## α-quartz SiO2 (P3221), interstitial N, charge -2, spin 1/2, about C1 symmetry, nucleus: O with 2 Si at 1.60 Å, 2.87 Å from the atom with the most spin
PBEsol on HSE06 geometries results
remark: this charge is never the stable one
¹⁷O Fermi contact term: -3.92 MHz
b(¹⁷O) in A∥ = a + 2b: -1.39 MHz
e²qQ/h for ¹⁷O: -5.43 MHz
spin density integrated over the atom's Voronoi cell: 0.010 electrons

## α-Al<sub>2</sub>O<sub>3</sub> (R-3c), interstitial oxygen, charge +1, spin 1/2, about C1 symmetry, nucleus: O with 4 Al at 1.85 to 2.06 Å, 2.2 Å from the atom with the most spin
PBEsol on HSE06 geometries results
¹⁷O Fermi contact term: -21.0 MHz
b(¹⁷O) in A∥ = a + 2b: -26.3 MHz
e²qQ/h for ¹⁷O: 0.88 MHz
spin density integrated over the atom's Voronoi cell: 0.160 electrons

## monoclinic HfO<sub>2</sub> (P2<sub>1</sub>/c), boron-for-hafnium substitution, charge +1, spin 1, about C1 symmetry, nucleus: O with 3 Hf at 2.07 to 2.12 Å, 2.85 Å from the atom with the most spin
DD-PBE0 on HSE06 geometries results
remark: a lower, rearranged state exists
¹⁷O Fermi contact term: -5.21 MHz
b(¹⁷O) in A∥ = a + 2b: -3.45 MHz
e²qQ/h for ¹⁷O: 1.29 MHz
spin density integrated over the atom's Voronoi cell: 0.046 electrons

## wurtzite ZnO (P63mc), C on O's site, charge +1, spin 3/2, about C3v symmetry, nucleus: O with 4 Zn at 1.93 to 2.00 Å, 3.22 Å from the atom with the most spin, mean of 9 alike
DD-PBE0 on HSE06 geometries results
remark: this charge is never the stable one
¹⁷O Fermi contact term: -3.43 MHz
b(¹⁷O) in A∥ = a + 2b: -2.66 MHz
e²qQ/h for ¹⁷O: -0.65 MHz
spin density integrated over the atom's Voronoi cell: 0.042 electrons